{"compound": "GeOF2", "space_group": "Pnma, No. 62", "method": "r2SCAN+rVV10", "formation energy [eV/atom]": -2.27}
{"compound": "Ba3Ir2Ga3", "space_group": "Cmcm", "method": "r²SCAN", "formation energy [eV/atom]": -0.51}
{"compound": "Sc2Hf3GeSe10", "space_group": "P-1, No. 2", "method": "r²SCAN", "formation energy [eV/atom]": -1.48}
{"compound": "Ba2HfS5", "space_group": "P2", "method": "r2SCAN+rVV10", "formation energy [eV/atom]": -1.93}
{"compound": "TiNF", "space_group": "Pmmn, No. 59", "method": "vdW-DF-cx", "formation energy [eV/atom]": -2.34}
{"compound": "CsNdTe2", "space_group": "P63/mmc", "method": "vdW-DF-cx", "formation energy [eV/atom]": -1.40}
{"compound": "Pt4AgAu", "space_group": "P3m1, No. 156", "method": "r²SCAN", "formation energy [eV/atom]": 0.00}
{"compound": "TcZn3In8Sn4P16", "space_group": "P-4m2", "method": "r²SCAN", "formation energy [eV/atom]": -0.26}
{"compound": "SnNb2SeS4", "space_group": "P-1, No. 2", "method": "r2SCAN+rVV10", "formation energy [eV/atom]": -1.03}
{"compound": "Mg5Zn3WSi3O17", "space_group": "P1, No. 1", "method": "r²SCAN", "formation energy [eV/atom]": -2.59}
{"compound": "Ti2TaC2Sb2", "space_group": "R-3m, No. 166", "method": "r²SCAN", "formation energy [eV/atom]": -0.69}
{"compound": "La4Cu2O", "space_group": "I4/mmm, No. 139", "method": "r2SCAN+rVV10", "formation energy [eV/atom]": -0.93}
{"compound": "Ru2TaIn", "space_group": "Fm-3m, No. 225", "method": "r2SCANh", "formation energy [eV/atom]": -0.55}
{"compound": "CaSc3SiAs", "space_group": "P4/nmm, No. 129", "method": "r²SCAN", "formation energy [eV/atom]": -0.88}
{"compound": "SmZrN2", "space_group": "R-3m, No. 166", "method": "PBEsol", "formation energy [eV/atom]": -1.76}
{"compound": "Ag2CdGeO4", "space_group": "I-42m, No. 121", "method": "r²SCAN", "formation energy [eV/atom]": -1.02}
{"compound": "LiAl5Sb4Te2", "space_group": "C2, No. 5", "method": "r2SCAN+rVV10", "formation energy [eV/atom]": -0.40}
{"compound": "MnPt3Se7", "space_group": "P-3, No. 147", "method": "r2SCAN+rVV10", "formation energy [eV/atom]": -0.48}
{"compound": "Al2SnS4", "space_group": "P4/n, No. 85", "method": "r2SCAN+rVV10", "formation energy [eV/atom]": -1.01}
{"compound": "RhPd6Ag7Zn6", "space_group": "Cm, No. 8", "method": "r²SCAN", "formation energy [eV/atom]": -0.29}
{"compound": "CuHg2AlTe4", "space_group": "Pmn2_1, No. 31", "method": "r2SCAN+rVV10", "formation energy [eV/atom]": -0.27}
{"compound": "TlY2BiO7", "space_group": "P-1, No. 2", "method": "r²SCAN", "formation energy [eV/atom]": -2.27}
{"compound": "ordered Na0.5Li0.5GdSi2N4", "space_group": "Pca2_1, No. 29", "method": "HSE06", "formation energy [eV/atom]": -1.25}
{"compound": "NaNbTe2", "space_group": "P2_1/m, No. 11", "method": "r2SCAN+rVV10", "formation energy [eV/atom]": -0.74}